First-principles data

HSE06 + SOC predicts that electrons in Bi2SnSe4 (R-3m) has a highest power factor over relaxation time (with a coefficient of at least 100 microvolt per K, 900 K) of 8.2 ×10¹⁰ W/(m K² s).

r²SCAN + SOC gives holes in RhPS4 (P-1) (remark: The undoped crystal's own electrons and holes change the coefficient by 10 μV/K or more up to 10¹⁸ per cm³ at 900 K, and the second set's often at heavier doping and lower temperature too. Those values hang on the gap, and on giving electrons and holes the same relaxation time. r2SCAN usually makes a gap too narrow. HSE06 gives these bands a gap of 2.11 eV) a highest power factor over relaxation time (300 K) of 21 ×10¹⁰ W/(m K² s), a highest power factor over relaxation time (600 K) of 36 ×10¹⁰ W/(m K² s) and a highest power factor over relaxation time (900 K) of 42 ×10¹⁰ W/(m K² s).

r²SCAN + SOC predicts that holes in LuHCl (R-3m) (remark: The undoped crystal's own electrons and holes change the coefficient by 10 μV/K or more up to 10²⁰ per cm³ at 300 K, up to 10²⁰ at 600 K and up to 10²⁰ at 900 K, and the second set's often at heavier doping and lower temperature too. Those values, of which some even have their sign reversed, hang on the overlap, and on giving electrons and holes the same relaxation time. r2SCAN can close a real gap. HSE06 gives these bands no gap) has a highest power factor over relaxation time (300 K) of 0.27 ×10¹⁰ W/(m K² s), a highest power factor over relaxation time (600 K) of 0.72 ×10¹⁰ W/(m K² s) and a highest power factor over relaxation time (900 K) of 0.75 ×10¹⁰ W/(m K² s).

r²SCAN + SOC gives hole carriers in InAs3O9 (Cc) a highest power factor over relaxation time (300 K) of 6.0 ×10¹⁰ W/(m K² s), a highest power factor over relaxation time (600 K) of 6.9 ×10¹⁰ W/(m K² s) and a highest power factor over relaxation time (900 K) of 6.7 ×10¹⁰ W/(m K² s).

HSE06 + SOC gives conduction-band electrons in YPdAs (Pnma) a highest power factor over relaxation time (with a coefficient of at least 100 microvolt per K, 300 K) of 8.5 ×10¹⁰ W/(m K² s).

HSE06 + SOC gives hole carriers in Sc2TeO6 (P321) (remark: The holes are so heavy that they may hop rather than move in bands, which the calculation assumes) a highest power factor over relaxation time (300 K) of 6.0 ×10¹⁰ W/(m K² s), a highest power factor over relaxation time (600 K) of 7.8 ×10¹⁰ W/(m K² s) and a highest power factor over relaxation time (900 K) of 8.5 ×10¹⁰ W/(m K² s).

HSE06 + SOC predicts that holes in famatinite Cu3SbS4 (I-42m) has a highest power factor over relaxation time (300 K) of 17 ×10¹⁰ W/(m K² s), a highest power factor over relaxation time (600 K) of 46 ×10¹⁰ W/(m K² s) and a highest power factor over relaxation time (900 K) of 79 ×10¹⁰ W/(m K² s).

r²SCAN + SOC predicts that hole carriers in Ba2PCl (R-3m) (remark: The undoped crystal's own electrons and holes change the coefficient by 10 μV/K or more up to 10¹⁸ per cm³ at 900 K, and the second set's often at heavier doping and lower temperature too. Those values hang on the gap, and on giving electrons and holes the same relaxation time. r2SCAN usually makes a gap too narrow. HSE06 gives these bands a gap of 1.81 eV) has a highest power factor over relaxation time (300 K) of 16 ×10¹⁰ W/(m K² s), a highest power factor over relaxation time (600 K) of 20 ×10¹⁰ W/(m K² s) and a highest power factor over relaxation time (900 K) of 21 ×10¹⁰ W/(m K² s).